AgK5O2Te [#123] by PBEsol => volume 29.3 A^3/atom